- amorphous SiO2 with 4.1 OH/nm², reaction [C4H9O3P]H* + Hf(NMe2)4 → [C4H9O3P]Hf(NMe2)3* + HNMe2 (Hf(NMe2)4 = tetrakis(dimethylamido)hafnium) at a full inhibitor layer of butylphosphonic acid (bound by BuPO3H2 + OH* → PC4H10O3* + H2O; 3.4 per nm²), at a gas pressure of 10 Pa, in a 1.45 nm² simulation cell: transition-state theory on r2SCAN+rVV10 (remark: not checked against measurements; from a constrained structure, not a true saddle; one patch of a glass that a learned potential made; the slab has a lower form; the top may be a constrained point on the way into the layer; with estimated vibrations) Arrhenius activation energy of the reaction from the adsorbed state (250 °C) 0.19 eV, log10 of the prefactor of the reaction from the adsorbed state in s⁻¹ (250 °C) 10.3, log10 of the rate constant of the reaction from the adsorbed state in s⁻¹ (250 °C) 8.4, log10 of the reaction probability per collision (250 °C) -5.2
- bare Ru(0001), reaction [C7H5O]* + HfCl4 → Cl* + [C7H5O]HfCl3* at a full inhibitor layer of benzaldehyde (bound by benzaldehyde → C7H5O* + ½ H2; 2.5 per nm²), 1.57 nm² cell, gas at 10 Pa: transition-state theory on r2SCAN+rVV10 (remark: not checked against measurements; an unconfirmed saddle; with estimated vibrations) Arrhenius activation energy of the reaction from the adsorbed state (250 °C) 1.11 eV, log10 of the prefactor of the reaction from the adsorbed state in s⁻¹ (250 °C) 13.1, log10 of the rate constant of the reaction from the adsorbed state in s⁻¹ (250 °C) 2.5, log10 of the reverse rate constant in s⁻¹ (250 °C) 1.6, log10 of the forward rate per site in s⁻¹, ignoring the reverse reaction (250 °C) 1.0
- amorphous HfO2 with 6.7 OH per nm², reaction O-H* + SiMe3(NEt2) → O-SiMe3* + HNEt2 (SiMe3(NEt2) = (diethylamino)trimethylsilane), 1.19 nm² cell, gas at 10 Pa: transition-state theory on optB88-vdW//r2SCAN+rVV10 (remark: r2SCAN+rVV10 missed its lab check on sticking probabilities; one patch of a glass that a learned potential made; the saddle covers only part of the step) Arrhenius activation energy of the reaction from the adsorbed state (250 °C) 0.84 eV, log10 of the rate constant of the reaction from the adsorbed state in s⁻¹ (250 °C) 2.8, log10 of the reverse rate constant in s⁻¹ (250 °C) -1.1, log10 of the reaction probability per collision (250 °C) -5.8
- amorphous Al2O3 with 7.2 OH/nm², reaction [C6H5N]H* + Hf(NMe2)4 → [C6H5N]Hf(NMe2)3* + HNMe2 (Hf(NMe2)4 = tetrakis(dimethylamido)hafnium) at a full inhibitor layer of aniline (bound by aniline + OH* → C6H6N* + H2O; 4.5 per nm²), at a gas pressure of 10 Pa, in a 1.11 nm² simulation cell: transition-state theory on rev-vdW-DF2//r2SCAN+rVV10 (remark: not checked against measurements; from a constrained structure, not a true saddle; one patch of a glass that a learned potential made; the slab has a lower form; with estimated vibrations) Arrhenius activation energy of the reaction from the adsorbed state (250 °C) 5.24 eV, log10 of the rate constant of the reaction from the adsorbed state in s⁻¹ (250 °C) -40.6, log10 of the reaction probability per collision (250 °C) -54.8
- bare W(110), reaction Mo(CO)6 → Mo(CO)5* + CO* at a full inhibitor layer of pyrrole (bound by pyrrole → C4H4N* + ½ H2; 4.7 per nm²), less one molecule per cell,, 1.48 nm² cell, gas at 10 Pa: transition-state theory on rev-vdW-DF2//r2SCAN+rVV10 (remark: not checked against measurements; from a constrained structure, not a true saddle; with estimated vibrations) Arrhenius activation energy of the reaction from the adsorbed state (250 °C) 0.57 eV, log10 of the rate constant of the reaction from the adsorbed state in s⁻¹ (250 °C) 7.6, log10 of the reverse rate constant in s⁻¹ (250 °C) 0.8, log10 of the forward rate per site in s⁻¹, ignoring the reverse reaction (250 °C) -0.4
- NH2/NH-terminated amorphous Si3N4 (4.3 NH2/nm², 4.3 NH/nm²), reaction N-H* + Hf(MeCp)2Me(OMe) → N-Hf(MeCp)2(OMe)* + CH4 (Hf(MeCp)2Me(OMe) = methoxo(methyl)bis(methylcyclopentadienyl)hafnium) at a full inhibitor layer of acetic acid (bound by AcOH + NH2* → C2H3O2* + NH3; 4.3 per nm²), less one molecule per cell,, at a gas pressure of 10 Pa, in a 1.16 nm² simulation cell: transition-state theory on r2SCAN+rVV10 (remark: not checked against measurements; a spectator ligand has slipped on or left its metal; its edge-sharing tetrahedra may be unusually reactive; one patch of a glass that a learned potential made; the slab has a lower form; with estimated vibrations) Arrhenius activation energy of the reaction from the adsorbed state (250 °C) 2.02 eV, log10 of the prefactor of the reaction from the adsorbed state in s⁻¹ (250 °C) 10.2, log10 of the rate constant of the reaction from the adsorbed state in s⁻¹ (250 °C) -9.2, log10 of the reverse rate constant in s⁻¹ (250 °C) -6.5, log10 of the reaction probability per collision (250 °C) -18.8
- Cu (111), bare, reaction HfCp(NMe2)3 → C11H22HfN3* + H* (by C-H scission; HfCp(NMe2)3 = (cyclopentadienyl)tris(dimethylamido)hafnium) at a full inhibitor layer of iodoethane (bound by EtI → C2H5* + I*; 2.7 per nm²), less one molecule per cell,, at a gas pressure of 10 Pa, in a 1.48 nm² simulation cell: transition-state theory on optB88-vdW//r2SCAN+rVV10 (remark: not checked against measurements; with estimated vibrations) Arrhenius activation energy of the reaction from the adsorbed state (250 °C) 0.58 eV, log10 of the rate constant of the reaction from the adsorbed state in s⁻¹ (250 °C) 7.1, log10 of the reaction probability per collision (250 °C) -1.1
- clean TiN (100) facet, reaction Ru(dmbd)(CO)3 → Ru(dmbd)(CO)2* + CO* (Ru(dmbd)(CO)3 = tricarbonyl(2,3-dimethylbutadiene)ruthenium) at a full inhibitor layer of ethanol (bound by EtOH → C2H5O* + ½ H2; 6.7 per nm²), less one molecule per cell,, at a gas pressure of 10 Pa, in a 1.78 nm² simulation cell: transition-state theory on rev-vdW-DF2//r2SCAN+rVV10 (remark: not checked against measurements; its electronic state is in doubt; with estimated vibrations) Arrhenius activation energy of the reaction from the adsorbed state (250 °C) 2.06 eV, log10 of the rate constant of the reaction from the adsorbed state in s⁻¹ (250 °C) -8.1, log10 of the forward rate per site in s⁻¹, ignoring the reverse reaction (250 °C) -18.5